crystal	system	method	remark	result
low-density a-InGaZnO4 (ρ = 5.24 g/cm³)	Zn atom (bonded to 4 O; 3.25 Å from the defect) at an O vacancy (charge 0; the missing O was bonded to 1 In, 1 Ga and 1 Zn; nearest metals Ga at 1.5 Å, Zn at 1.7 Å, In at 2.3 Å, Zn at 3.0 Å and Zn at 3.2 Å)	HSE06 on r2SCAN geometries	such values missed their lab check; a learned potential made the glass; the structure isn't a minimum in HSE06	quadrupole coupling C_Q of ⁶⁷Zn 21.3 MHz
the gas-phase ion-pair formation e⁻ + CCl3O → COCl2⁺ + Cl⁻ + e⁻	parent molecule: trichloromethoxy radical	B2GP-PLYP-D3(BJ)//ωB97X-D3(BJ)	not checked against measurements	thermochemical threshold energy at 0 K 7.18 eV
Σ7 (321)[-111] symmetric tilt grain boundary in CsCl-type NiAl	-	r²SCAN	not checked against measurements	work of separation 3.00 J/m²
fluorinated rutile SnO2(110), with 9.3 F per nm²	reaction Sn(hfac)2* + F* + Hhfac(g) → Sn(hfac)3* + HF(g) at a top Sn atom (originally bonded to 5 O and 1 F), 1.29 nm² cell	rev-vdW-DF2//r2SCAN+rVV10	not checked against measurements; a state may be metastable; crowded by its periodic images; sensitive to the slab's thickness	reaction energy of the ligand's uptake 0.24 eV